| Formula | System | Method | Remark | σMT(E = 100 eV) [Å²] | σMT(E = 300 eV) [Å²] | σMT(E = 1000 eV) [Å²] | σMT(E = 3000 eV) [Å²] |
|---|---|---|---|---|---|---|---|
| Zn + Y system (two neutral atoms in free space) | lowest-lying state found, classical elastic scattering, repulsive part of the interaction, vs. relative kinetic energy | scalar-relativistic ωB97M-V | not checked against measurements | 4.12 | 2.51 | 1.39 | 0.739 |
| In + W system (two neutral atoms in free space) | lowest-lying state found, classical elastic scattering, repulsive part of the interaction, vs. relative kinetic energy | scalar-relativistic r2SCAN | not checked against measurements | 5.51 | 3.54 | 2.04 | 1.15 |